DFT results

Calculations on a gain peak (mostly the Ge-H stretch of GeH bonded to Si) in the infrared difference spectrum (after less before, reacting groups only, field normal to the surface, 20 cm-1 line width) of the step GeH3* → GeH* + H2(g) (at two bonded surface atoms (Si-GeH3 and Si-H)) on otherwise H-covered Si(110) (1.3 nm² cell) with r2SCAN+rVV10 (remark: the product may have lower forms) yield a harmonic wavenumber of 1950 cm-1.
Calculations on the band of the rock of CH3 bonded to N (mixed with the antisymmetric deformation of CH3 bonded to N; the highest in wavenumber of 3 such; 2 modes per cell) at the reacting site before the step O-H* + O-Hf(C5H5)(NMe2)2* → (O)2Hf(C5H5)(NMe2)* + HNMe2 (earlier: HfCp(NMe2)3 binds at O-H and loses NMe2 as HNMe2) on a-SiO2 (4.1 OH/nm²) (1.5 nm² cell) with rev-vdW-DF2 (remark: such values missed their lab check in r2SCAN+rVV10; one small patch, and a learned potential made the glass) yield a harmonic wavenumber (intensity-weighted mean) of 1236 cm-1.
With r²SCAN, we obtain for the P_C–C_i pair in 4H-silicon carbide (4H polytype, charge -1, C1 symmetry, local vibrational mode: the 2nd highest of 2) a harmonic wavenumber of 1024 cm-1, a harmonic wavenumber (¹³C in place of ¹²C at the defect's C) of 1013 cm-1 and a harmonic wavenumber (¹³C in place of ¹²C at a C 1.47 Å from the defect's C) of 1009 cm-1.
Calculations on the band of the C-C stretch of CH3 bonded to C (mixed with the rock of CH3 bonded to C; N-C stretch of CH3 bonded to N; the higher in wavenumber of 2 such; one mode per cell) at the reacting site after the step Hf(NEtMe)4 → Hf(NEtMe)3* + NEtMe* on bare beta-Si3N4 (0001) (1.5 nm² cell) with rev-vdW-DF2 (remark: such values missed their lab check in r2SCAN+rVV10; the product may have lower forms) yield a harmonic wavenumber of 972 cm-1.
Calculations on the V_O–H_i pair in HfO2 (hafnium oxide) [Pca2_1, #29] (charge +1, at a 3-fold site of O, C1 symmetry, local vibrational mode: the 2nd highest of 3) with RPBE at r2SCAN's lattice (remark: the H fills the vacancy) yield a harmonic wavenumber of 984 cm-1.
Calculations on the band of the bend of CH bonded to two C (mixed with the C-C stretch of CH bonded to two C; bend of OH bonded to two Al and Hf; the 2nd highest in wavenumber of 7 such; one mode per cell) at the reacting site after the step O-H* + Hf(MeCp)2Me(OMe) → O-Hf(MeCp)2(OMe)* + CH4 on hydroxylated α-Al2O3(0001) (15.3 bridging OH/nm²) (1.4 nm² cell) with PBEsol (remark: such values missed their lab check in r2SCAN+rVV10; the product may have lower forms) yield a harmonic wavenumber of 1110 cm-1.
With ωB97X-D3(BJ), we obtain for gaseous MoBr2⁻ (sextet, anion of: molybdenum dibromide) a harmonic wavenumber (mode 1 of 4 in ascending order) of 51 cm-1, a harmonic wavenumber (mode 2 of 4 in ascending order) of 52 cm-1, a harmonic wavenumber (mode 3 of 4 in ascending order) of 173 cm-1 and a harmonic wavenumber (mode 4 of 4 in ascending order) of 254 cm-1.
Calculations on the band of the antisymmetric Mo-N stretch of NH2 bonded to two Mo (one mode per cell) at the reacting site after the step NH3 → NH2* + H* (NH3 dissociates at a bond to H) on clean Mo(110) surface (1.1 nm² cell) with r2SCAN+rVV10 (remark: such values missed their lab check in r2SCAN+rVV10; the product may have lower forms) yield a harmonic wavenumber of 342 cm-1 and a harmonic wavenumber with D in place of H of 318 cm-1.